Simulation summary

compound & symmetry & case & method & result & experiment \\
\hline
ThYLa$_2$N$_4$ & R$\bar{3}$m, no. 166 & - & DFT-r2SCAN & net spin moment 0.0 μB per atom & - \\
CsLaIr4Ge4 & P4/nmm & (001) surface & DFT-PBEsol & surface energy per unit area 0.3 J/m² & - \\
K$_3$Ba$_{70}$B$_{24}$O$_{72}$P$_{23}$ & C2/m, no. 12 & - & DFT-r2SCAN & average volume per atom 23 Å^3/atom & - \\
HfZrAgH3 & P4/nmm & (103) surface & DFT-r2SCAN & surface energy per unit area 1.5 J/m² & - \\
Ba5Ta4O14 & Amm2 & - & DFT-r2SCAN & crystallographic density D$_x$ 7.63 g/cm3; E$_{compound}$ − E$_{competing}$ phases 65 meV/atom; atomisation energy per atom 6.73 eV atom⁻¹; density of states at the Fermi level 0.27 per eV per atom & - \\
VRu2Ir2 & C2/c & - & DFT-r2SCAN & rms group velocity of electrons at the Fermi energy 3.31 10⁵ m/s; ω$_p$,a 3.77 eV; ω$_p$ (E ∥ b) 4.17 eV; ω$_p$,c 4.14 eV & - \\
Mo$_3$Rh$_2$O$_{12}$ & Pbcn, no. 60 & - & r2SCAN+U & net spin moment 0.0 μB per atom & - \\
3C-silicon carbide & - & - & DFT-HSE06 & ΔH$_f$ -0.3 eV atom⁻¹ & formation enthalpy = -65.3 kJ/mol (cubic, beta, 298.15 K) \\
Hf$_2$S (dihafnium sulfide) & P6$_3$/mmc, no. 194 & - & r2SCAN+rVV10 & crystallographic density D$_x$ 11.37 g/cm3; E$_{compound}$ − E$_{competing}$ phases 116 meV/atom; atomisation energy per atom 6.57 eV atom⁻¹; density of states at the Fermi level 0.79 per eV per atom & density = 11 g/cm³ (x-ray) \\
Cu$_2$TeSe$_2$ & C2, no. 5 & - & r2SCAN+rVV10 & ΔH$_f$ -0.1 eV atom⁻¹ & - \\
SrHPO$_4$ (dibasic strontium phosphate) & P2$_1$2$_1$2$_1$, no. 19 & - & a search for surface states (r2SCAN) & calculated band gap narrowing due to unoccupied surface states 0.21 eV; calculated extension of filled surface states into the gap from the valence band edge 0.30 eV; calculated part of the energy gap E$_g$ taken up by surface states 0.51 eV & - \\
Y2Sc2O4(OH)2Se & R-3m & - & vdW-DF-cx & ΔH$_f$ -2.8 eV atom⁻¹ & - \\
AlLaSrGeO$_6$ & F$\bar{4}$3m, no. 216 & - & DFT-r2SCAN & crystallographic density D$_x$ 6.40 g/cm3; E$_{compound}$ − E$_{competing}$ phases 27 meV/atom; atomisation energy per atom 6.05 eV atom⁻¹ & - \\
Sn$_2$In$_2$Te$_3$ & R$\bar{3}$m, no. 166 & - & a learned potential, on a structure that the potential relaxed and DFT didn't & volume after relaxation with a machine-learning interatomic potential instead of DFT 30.83 Å^3/atom; energy of formation ΔE$_f$ from a machine-learned interatomic potential at the geometry optimized with that potential rather than DFT -0.280 eV atom⁻¹; energy relative to competing phases from a machine-learning potential, on a geometry optimized with the potential but not with DFT 47 meV/atom & - \\
Th$_3$Ca$_2$Ge$_3$ & P6$_3$/mcm, no. 193 & - & DFT-PBEsol & net spin moment 0.0 μB per atom & - \\
Mg2Nb2CSe2Cl2 & P-3m1 & (0001) surface & r2SCAN+rVV10 & WF 4.0 eV & - \\